crystal  space group  system  theory  remark  result
pyrite-type MgTe2  Pa-3  I substituting for Te, 1 in 16  GGA-PBEsol  -  net μ$_{spin}$ per cell 1 μB; largest on-site spin moment 0.273 μB
magnesium orthogermanate (Mg$_2$GeO$_4$)  #164  neutral point defect Va$_{\mathrm{Mg}}$ (site 2 of 2), 28-atom cell  GGA-PBEsol  -  net μ$_{spin}$ per cell 2 μB; largest on-site spin moment 0.199 μB
lithium chloride (LiCl)  #166  point defect Zn$_{\mathrm{Li}}$, under +1% of biaxial strain in the (111) plane, 1 in 16  WC  doubtful: a missing or small moment may come from starting with too little spin, or none  net μ$_{spin}$ per cell 0.000 μB; largest on-site spin moment 0.000 μB
ordered Sb$_2$S$_{1.5}$Te$_{1.5}$  -  point defect Br$_{\mathrm{S}}$ (5-fold site) in a sheet, 1 in 6  HSE  doubtful  net μ$_{spin}$ per cell 0.000 μB; largest on-site spin moment 0.000 μB
Cs$_2$CrS$_2$  #72  point defect Br$_{\mathrm{S}}$, 25% Br  LDA  -  net μ$_{spin}$ per cell 8.996 μB; largest on-site spin moment 3.771 μB
KBiF6  Ia-3  neutral Bi vacancy, 32-atom cell  PBEsol+D3(BJ)  -  net μ$_{spin}$ per cell 5 μB; largest on-site spin moment 0.815 μB
Bi2Sb2STe5  P-1  neutral S-on-Sb antisite, 30-atom cell  r2SCANh  -  net μ$_{spin}$ per cell 0.998 μB; largest on-site spin moment 0.126 μB
PbZnS2  P63mc  neutral Pb-on-S antisite (4-fold site), 32-atom cell  PBEsol0  doubtful  net μ$_{spin}$ per cell 0.500 μB; largest on-site spin moment 0.060 μB
willemite-II silicon nitride  #220  point defect Ga$_{\mathrm{Si}}$, 1 in 12  GGA-PBE  -  net μ$_{spin}$ per cell 0.999 μB; largest on-site spin moment 0.071 μB
Ga2AlN3  I-4m2  neutral N vacancy (next to 4 Ga), 30-atom cell  GGA-PBEsol  -  net μ$_{spin}$ per cell 0.926 μB; largest on-site spin moment 0.059 μB
cubic perovskite BZO  -  vanadium dopant on a Zr site, 1 in 8  GGA-PBE  -  net μ$_{spin}$ per cell 0.999 μB; largest on-site spin moment 0.932 μB
ordered In$_{0.5}$Al$_{1.5}$O$_3$  #146  neutral point defect Va$_{\mathrm{Al}}$ (site 2 of 3), 40-atom cell  SCAN  -  net μ$_{spin}$ per cell 3 μB; largest on-site spin moment 0.551 μB
SnSiO4  C2221  Sb substituting for Sn, 1 in 4  GGA-PBEsol  -  net μ$_{spin}$ per cell 1 μB; largest on-site spin moment 0.193 μB
HfSSe  P-3m1  P substituting for S, 1 in 8  LDA  doubtful  net μ$_{spin}$ per cell 0.000 μB; largest on-site spin moment 0.000 μB
Y6ScAlN8  C2/m  C substituting for N (site 3 of 4), 12.5% C  r²SCAN  -  net μ$_{spin}$ per cell 1 μB; largest on-site spin moment 0.317 μB
lanthanum yttrium oxide (LaYO$_3$)  #11  neutral point defect Va$_{\mathrm{La}}$, 30-atom cell  GGA-PBE  -  net μ$_{spin}$ per cell 3 μB; largest on-site spin moment 0.404 μB
baddeleyite (zirconium dioxide)  -  neutral point defect Va$_{\mathrm{Zr}}$, 24-atom cell  revTPSS  -  net μ$_{spin}$ per cell 4 μB; largest on-site spin moment 0.730 μB
manganese pyrovanadate (Mn$_2$V$_2$O$_7$)  #12  point defect F$_{\mathrm{O}}$ (4-fold site), 1 in 21  r²SCAN  -  net μ$_{spin}$ per cell 31 μB; largest on-site spin moment 3.863 μB
InAl$_2$N$_3$  #36  neutral point defect Va$_{\mathrm{Al}}$ (site 1 of 2), 24-atom cell  GGA-PBEsol  doubtful: it relaxed to a cell whose proportions differ from the given one's by over 8%  net μ$_{spin}$ per cell 2.875 μB; largest on-site spin moment 0.436 μB
paradamite (HZn$_2$AsO$_5$)  -  point defect Si$_{\mathrm{As}}$, 1 in 4  PW91  doubtful  net μ$_{spin}$ per cell 0.927 μB
ordered CdS$_{0.6}$Se$_{0.4}$  #160  neutral point defect Va$_{\mathrm{Cd}}$ (site 2 of 5), 30-atom cell  SCAN  doubtful: the moment doesn't fit the electron count, so bands are partly filled on this k-mesh  net μ$_{spin}$ per cell 0.735 μB; largest on-site spin moment 0.118 μB
ordered Ge$_{1.5}$Si$_{1.5}$N$_4$  #174  point defect Ga$_{\mathrm{Ge}}$, 1 in 6  RPBE  doubtful: the moment doesn't fit the electron count, so bands are partly filled on this k-mesh  net μ$_{spin}$ per cell 0.752 μB; largest on-site spin moment 0.114 μB
InGaSe2  -  Pb substituting for In in a sheet, 1 in 8  PBEsol+D3  -  net μ$_{spin}$ per cell 1 μB; largest on-site spin moment 0.257 μB
HfCl4  P-1  neutral Cl vacancy (1-fold site), 30-atom cell  PBE+D3(BJ)  -  net μ$_{spin}$ per cell 0.999 μB; largest on-site spin moment 0.370 μB
TeSO$_6$  #148  vanadium dopant on a Te site, 1 in 4  LDA  -  net μ$_{spin}$ per cell 0.992 μB; largest on-site spin moment 0.064 μB
NaLiTaNbO6  R3  neutral Li vacancy, 40-atom cell  GGA-PBE  -  net μ$_{spin}$ per cell 1 μB; largest on-site spin moment 0.097 μB
ordered Mg$_{0.4}$Zn$_{0.6}$O  #119  neutral point defect Va$_{\mathrm{Zn}}$ (site 1 of 2), 50-atom cell  PBE+D3  -  net μ$_{spin}$ per cell 2 μB; largest on-site spin moment 0.309 μB
marcasite-type ruthenium diarsenide  -  point defect Ir$_{\mathrm{Ru}}$, 1 in 8  AM05+U  doubtful  net μ$_{spin}$ per cell 0.267 μB; largest on-site spin moment 0.052 μB
WMoS$_2$Se$_2$  #6  point defect Sb$_{\mathrm{Mo}}$ (site 2 of 2), 1 in 4  LDA  doubtful: the moment doesn't fit the electron count, so bands are partly filled on this k-mesh  net μ$_{spin}$ per cell 0.768 μB; largest on-site spin moment 0.174 μB
Sc$_2$MnSe$_4$  #227  neutral point defect Va$_{\mathrm{Sc}}$, 28-atom cell  AM05  -  net μ$_{spin}$ per cell 17 μB; largest on-site spin moment 4.222 μB
α-cesium chloride  -  point defect Ba$_{\mathrm{Cs}}$, 12.5% Ba  GGA-PBE  doubtful  net μ$_{spin}$ per cell 0.334 μB; largest on-site spin moment 0.108 μB
Zn$_3$S$_2$Se  #156  point defect In$_{\mathrm{Zn}}$ (site 6 of 6), 1 in 18  r²SCAN  doubtful: the moment doesn't fit the electron count, so bands are partly filled on this k-mesh  net μ$_{spin}$ per cell 0.876 μB; largest on-site spin moment 0.219 μB